Within DFT (r2SCAN), an Ag atom occupying a Cu lattice site (site 2 of 2) in Cu$_{2}$I$_{3}$ (Cc) (1/12 substitution) is found to have an average DOS within approximately ±0.4 eV of the Fermi level of 0.871 states/eV per atom.
Mo$_{5}$Nb$_{7}$ (Cmmm) was studied in hybrid DFT (HSE06), where its average DOS within approximately ±0.4 eV of the Fermi level equals 0.695 states/eV per atom.
Within DFT (r2SCAN), In$_{2}$PdZr (P4/mmm) is found to have an average DOS within approximately ±0.4 eV of the Fermi level of 0.419 states/eV per atom.
Within optB88-vdW, Ga$_{8}$PdMg$_{2}$ (Cmmm) is found to have an average DOS within approximately ±0.4 eV of the Fermi level of 0.363 states/eV per atom.
An Au atom occupying a Si lattice site in Ni$_{2}$ZrSi$_{2}$ (I4/mmm) (1/10 substitution) was studied in hybrid DFT (HSE06), where its average DOS within approximately ±0.4 eV of the Fermi level equals 0.436 states/eV per atom.
A Bi atom occupying a Co lattice site in CoPdO$_{2}$ delafossite (25% Bi-doped) was studied in DFT (r2SCAN), where its average DOS within approximately ±0.4 eV of the Fermi level equals 0.469 states/eV per atom.
Within r²SCAN+SOC, a neutral missing Pd atom (site 3 of 3) in Pd$_{5}$PtSr$_{4}$P$_{6}$ (Immm) (32-atom supercell) is found to have an average DOS within approximately ±0.4 eV of the Fermi level of 0.339 states/eV per atom.
Within DFT (PBEsol), a neutral Rh antisite on the Pt site in Pt$_{2}$Rh$_{4}$Sc$_{2}$B (I4/mmm) (36-atom supercell) is found to have an average DOS within approximately ±0.4 eV of the Fermi level of 0.638 states/eV per atom.
VNiGe (Pnma) was studied in WC, where its average DOS within approximately ±0.4 eV of the Fermi level equals 0.813 states/eV per atom.
An Y atom occupying an Ir lattice site in Ir$_{3}$Mo (P6$_{3}$/mmc) (1/18 substitution) was studied in vdW-DF3-opt1, where its average DOS within approximately ±0.4 eV of the Fermi level equals 0.739 states/eV per atom.
Within DFT (r2SCAN), V substituting for Cr in BaCrS3 (P63/mmc) (1 in 6) is found to have an average DOS within approximately ±0.4 eV of the Fermi level of 0.571 states/eV per atom, a spin polarization ratio near the Fermi energy of 55.72 %, a total spin moment m$_{s}$ of the cell of 11.26 μB and a maximum local spin moment of 2.373 μB.
A neutral missing C atom in AuTa$_{4}$SiC$_{2}$ (P-6m2) (32-atom supercell) was studied in DFT (PBEsol), where its average DOS within approximately ±0.4 eV of the Fermi level equals 0.478 states/eV per atom.
Zr substituting for Ta (6-fold site) in Ta3C2 (R-3m) (1 in 21) was studied in DFT (PBEsol), where its average DOS within approximately ±0.4 eV of the Fermi level equals 0.317 states/eV per atom.
A Ta atom occupying a Hf lattice site in HfCu$_{2}$P$_{2}$ (P-3m1) (1/6 substitution) was studied in DFT (PBEsol), where its average DOS within approximately ±0.4 eV of the Fermi level equals 0.222 states/eV per atom.
AgAuCa$_{6}$ (I4/mmm) was studied in DFT-LDA, where its average DOS within approximately ±0.4 eV of the Fermi level equals 0.925 states/eV per atom.
Within hybrid DFT (HSE06), a neutral Cu antisite on the Sn site in SnCu$_{7}$ (Fm-3m) (32-atom supercell) is found to have an average DOS within approximately ±0.4 eV of the Fermi level of 0.212 states/eV per atom.
Within DFT (PBEsol), AgAl5 (P3m1) is found to have an average DOS within approximately ±0.4 eV of the Fermi level of 0.373 states/eV per atom.
Ir$_{4}$PdTi$_{11}$ (Immm) (short dopant–dopant distance) was studied in hybrid DFT (HSE06), where its average DOS within approximately ±0.4 eV of the Fermi level equals 0.844 states/eV per atom.
A neutral Al antisite on the Nb site in Al$_{3}$Cu$_{3}$NbTa (P4mm) (32-atom supercell) was studied in DFT (r2SCAN), where its average DOS within approximately ±0.4 eV of the Fermi level equals 0.445 states/eV per atom.
An Ag atom occupying a Rh lattice site in Al$_{5}$Rh (I4/mcm) (12.5% Ag-doped) was studied in r²SCAN+SOC, where its average DOS within approximately ±0.4 eV of the Fermi level equals 0.289 states/eV per atom.
Al$_{4}$RhRu$_{3}$ (Fmmm) was studied in DFT-LDA (remark: doubtful), where its average DOS within approximately ±0.4 eV of the Fermi level equals 0.596 states/eV per atom.
Within DFT (PBEsol), a neutral Al-on-Ag antisite in Ca2AgAl7 (P4mm) (40-atom cell) is found to have an average DOS within approximately ±0.4 eV of the Fermi level of 0.274 states/eV per atom.
A neutral missing S atom (next to 3 Zr) in MoZrS$_{2}$Te$_{2}$ (P3m1) (24-atom supercell) was studied in DFT (r2SCAN), where its average DOS within approximately ±0.4 eV of the Fermi level equals 0.342 states/eV per atom.
Within DFT (r2SCAN), Pd$_{6}$ScGe$_{2}$ (P-62m) is found to have an average DOS within approximately ±0.4 eV of the Fermi level of 0.299 states/eV per atom, a G$_{VRH}$ of 41.07 GPa, a Hill Young's modulus E$_{H}$ of 112.9 GPa, a C11 of 224.6 GPa, a C12 of 151.4 GPa and a C13 of 121.8 GPa.
Pb$_{2}$Si (Fm-3m) was studied in DFT (PBEsol) (remark: doubtful), where its average DOS within approximately ±0.4 eV of the Fermi level equals 0.475 states/eV per atom.
Within BEEF-vdW, a P atom occupying a C lattice site (site 2 of 8) in NbTa$_{4}$Hf$_{3}$C$_{8}$ (Cm) (1/24 substitution) is found to have an average DOS within approximately ±0.4 eV of the Fermi level of 0.290 states/eV per atom.
A neutral Ne interstitial defect in BiLa$_{4}$As$_{2}$ (P2$_{1}$/m) (28-atom supercell) was studied in DFT (r2SCAN), where its average DOS within approximately ±0.4 eV of the Fermi level equals 0.700 states/eV per atom.
A Ti atom occupying a Pd lattice site in CsCl-type CuPd (1/16 substitution) was studied in optPBE-vdW, where its average DOS within approximately ±0.4 eV of the Fermi level equals 0.535 states/eV per atom.
A Mn atom occupying a vanadium lattice site (site 1 of 3) in RuMoV$_{6}$ (P4/mmm) (1/24 substitution) was studied in DFT (r2SCAN), where its average DOS within approximately ±0.4 eV of the Fermi level equals 0.900 states/eV per atom.
Nb$_{2}$Ti$_{4}$CN$_{5}$ (C2/m) was studied in HSEsol, where its average DOS within approximately ±0.4 eV of the Fermi level equals 0.328 states/eV per atom.
NiRhLa$_{2}$B$_{2}$N$_{2}$ (P-4m2) was studied in DFT (PBEsol), where its average DOS within approximately ±0.4 eV of the Fermi level equals 0.287 states/eV per atom.
An Os atom occupying a Fe lattice site in Al$_{3}$FeBa (Pm-3m) (1/7 substitution) was studied in r²SCAN+rVV10, where its average DOS within approximately ±0.4 eV of the Fermi level equals 0.356 states/eV per atom.